The initial uptake of MoO2Cl2 after the inhibitor ethanol (100 Pa; a full layer wherever it stays) on Mo(110) (bare) vs. AlN(0001) (top Al atoms: 75% NH₂, 25% NH₃) (gas-phase precursor at a pressure of 10 Pa) was studied in transition-state theory on optB88-vdW//r2SCAN+rVV10 (no better than guessing on published processes) (remark: r2SCAN+rVV10 missed its lab check on sticking probabilities; first steps on ideal surfaces, not a film's selectivity; the limits are for a further step that takes 1 s or no time; this approach missed its lab check on selectivity; uptake on AlN is rough; uptake on Mo(110) is rough), where its lower bound on log10(r_uptake on Mo(110) / r_uptake on AlN) at 250 °C equals 3.0, its lower bound on log10(r_uptake on Mo(110) / r_uptake on AlN) at 400 °C equals 3.6, its lower bound on log10(r_uptake on Mo(110) / r_uptake on AlN) at 550 °C equals 3.6, its upper limit of the log10 uptake-rate ratio Mo(110)/AlN at 250 °C equals 5.9, its upper limit of the log10 uptake-rate ratio Mo(110)/AlN at 400 °C equals 5.8 and its upper limit of the log10 uptake-rate ratio Mo(110)/AlN at 550 °C equals 5.5.